Calculated properties

[DFT (r2SCAN)] CaAu₂O₄ (space group I4₁/a): ab-plane hole mass = 5.6 mₑ, m_h* (∥ c) = 5.6 mₑ
[hybrid DFT (HSE06)] Nd₄Zr₃O₁₂ (space group P1̄) (remark: 4f levels left out): computed min. direct gap = 5.74 eV
[DFT (r2SCAN)] La3Rh3Ga8 (space group C2/m): average volume per atom = 19 Å^3/atom
[r2SCAN+rVV10] silver(II) hexafluoroantimonate (AgSb₂F₁₂) (space group P1̄): stiffness matrix element C45 = -1.6 GPa, stiffness matrix element C46 = -2.2 GPa, stiffness matrix element C56 = -2.0 GPa
[DFT (r2SCAN)] La6CoRh2Pt (space group R3): reflectivity for light of wavelength 450 nm = 50 %, reflectivity for light of wavelength 550 nm = 51 %, reflectivity for light of wavelength 633 nm = 52 %, reflectivity for light of wavelength 650 nm = 53 %
[r2SCAN+rVV10] SnGe₂Se₃ (space group P3m1): average volume per atom = 24 Å^3/atom
[r2SCAN+rVV10] Fr₂AsCl₅ (space group I4mm): conduction-band effective mass = 1.90 mₑ
[DFT (r2SCAN)] CaYIn₄ (space group Pmmm): width of the photon-energy range with hyperbolic dispersion = 0.00 eV, average interband contribution to Im(ε) in the 800–2500 nm range = 34
[DFT (r2SCAN)] rock-salt titanium carbide (space group Fm3̄m) (remark: metallic, and in good metals electrons carry most of the heat): electronic contribution to the thermal conductivity at 300 K (Wiedemann–Franz law) = 63 W m-1 K-1, B/G = 1.37, speed of longitudinal sound waves = 10.3 km/s, transverse wave speed c_T = 6.27 km/s, Debye velocity = 6.93 km/s, θ_D = 953 K, minimum lattice thermal conductivity = 2.7 W m-1 K-1; vs measured: longitudinal speed of sound = 10.03 km/s (298 K), transverse speed of sound = 6.1 km/s (ceramic, 96% dense, pulse-echo ultrasonic), Debye temperature = 845 K (calorimetric)
[DFT (r2SCAN)] CaAgZnIn (space group F4̄3m): mean net atomic charge of Ca from Bader analysis = 1.32 e, mean net atomic charge of Ag from Bader analysis = -0.67 e, mean net atomic charge of Zn from Bader analysis = -0.41 e, mean net atomic charge of In from Bader analysis = -0.24 e
[DFT (r2SCAN)] CaFeIrC₂ (space group Cm): magnetic moment = 0.0 μB per atom
[r2SCAN+rVV10] Ga₂BiAs (space group R3m): reflectance dip wavelength = 560 nm, R_min at the reflectivity dip = 40 %
[r2SCAN+rVV10] CuHgSBr (space group Pmma): average QTAIM atomic volume of Cu = 15.3 Å3, average QTAIM atomic volume of Hg = 23.7 Å3, average QTAIM atomic volume of S = 23.2 Å3, average QTAIM atomic volume of Br = 31.7 Å3
[r2SCAN+rVV10] PbGe₃Br₈ (space group R3̄m): average volume per atom = 31 Å^3/atom
[DFT (r2SCAN)] LiSrSnN (space group I4mm): ε′(633 nm) = 1.9, Im(ε) at 633 nm = 2.5
[DFT (r2SCAN)] Ti3Cu2Al4 (space group C2/m): average volume per atom = 15 Å^3/atom